Computed values

SrAg2SiSe4 (#121) by revTPSS -> density 5.44 g/cm³
YZrPd6 (#123) by r2SCAN meta-GGA -> bulk modulus 159 GPa
CuTa2O6 (#14) by r²SCAN+U -> lowest optical vibration at Γ 40 cm⁻¹
Os4Si3 (#62) by DFT (PBEsol) -> rise of the highest Raman-active line for 1% of linear compression 21.4 cm⁻¹